| compound | space group | case | theory | remark | spin density integrated over the atom's Voronoi cell [electrons] |
|---|---|---|---|---|---|
| Si | - | pair made of substitutional platinum and an oxygen interstitial defect (Pt_{Si}–O_{i}), charge +1, spin 1/2, about Cs symmetry, nucleus: Pt with 4 Si at 2.33 to 2.37 Å, part of the defect and with the most spin | DD-PBE0 on HSE06 geometries | probably depends on the cell's size | 0.142 |
| 4H-SiC | - | chromium substitutional on silicon (CrSi), 4H polytype, charge 0, spin 1, on the quasi-cubic site of Si, about C3v symmetry, nucleus: Cr with 4 C at 1.94 to 1.97 Å, part of the defect and with the most spin | PBEsol on HSE06 geometries | - | 1.954 |
| low quartz (SiO2) | - | pair made of a silicon vacancy and a hydrogen interstitial defect (V_{Si}–H_{i}), charge 0, spin 1/2, about C1 symmetry, nucleus: Si with 4 O at 1.60 to 1.61 Å, 4.09 Å from the atom with the most spin | PBEsol on HSE06 geometries | - | 0.000 |
| monoclinic HfO2 | P21/c | C on O's site next to Si on Hf's site, charge +1, spin 1/2, on the O site with 4 Hf at a mean 2.20 Å, about C1 symmetry, nucleus: Hf with 7 O at 2.02 to 2.30 Å, 3.19 Å from the atom with the most spin | DD-PBE0 on HSE06 geometries | this charge is never the stable one | 0.006 |